DFT results

crystal & symmetry & system & theory & remark & surface energy γ [J m⁻²] \\
\hline
Pb2MgS2Se & P-3m1, trigonal & (11-20) surface, slab thickness = 8.1 Å & r2SCAN+rVV10 & - & 0.44 \\
Nb4O5 & P42/nmc, tetragonal & (001) surface, slab thickness = 4.8 Å & PET-OMat-S (machine-learned potential) & - & 1.67 \\
Rh6Hf2C & Fm-3m, cubic & (111) surface, slab thickness = 18.3 Å & r²SCAN & - & 2.46 \\
Cs2GeCl5Br & I4mm, tetragonal & (100) surface, slab thickness = 3.7 Å & LDA & doubtful: it includes the strain energy of another functional's geometry & 0.19 \\
CaSb & P63/mmc, hexagonal & (10-10) surface, slab thickness = 8.2 Å & LDA & doubtful: the cells may differ in a second way, such as a distortion that only some of them made, so their differences needn't come from the stated change & 0.59 \\
ordered Cd0.4Zn0.6Se & I-4m2, tetragonal & (100) surface, slab thickness = 4.1 Å & HSE06 & - & 0.26 \\
Ca4InSb & P4/mmm & (101) surface, 12.9 Å film & MS-PBEl & doubtful: it includes the strain energy of another functional's geometry & 0.41 \\
InCuRhNb & F-43m, cubic & (110) surface, slab thickness = 11.1 Å & vdW-DF3-opt2 & doubtful: it includes the strain energy of another functional's geometry & 1.88 \\
CdInPS & R3m & (11-20) surface, 4.1 Å film & HSE03 & doubtful: it includes the strain energy of another functional's geometry & 0.42 \\
L12 Ni3Pt & Pm-3m, cubic & (311) surface, slab thickness = 5.4 Å & HSE06 & doubtful: it includes the strain energy of another functional's geometry & 1.58 \\
NiSn6Bi & C2/m & (110) surface, 10.3 Å film & SG4 & doubtful: it includes the strain energy of another functional's geometry & 0.62 \\
CrFeCoGa & F-43m & (110) surface, 8.0 Å film & MACE-MPA-0 (machine-learned potential) & - & 1.89 \\
IrCuZnGa & I-4m2 & (100) surface, 5.7 Å film & r2SCAN+SOC & - & 1.63 \\
IrBa3C3N3 & P63/m, hexagonal & (0001) surface, slab thickness = 8.6 Å & HSE06 & doubtful: it includes the strain energy of another functional's geometry & 0.56 \\
Tl2ZnF4 & I4/mmm & (100) surface, 8.2 Å film & LDA & - & 0.36 \\
NiY5Se4 & I4/m, tetragonal & (100) surface, slab thickness = 8.9 Å & r²SCAN & - & 1.07 \\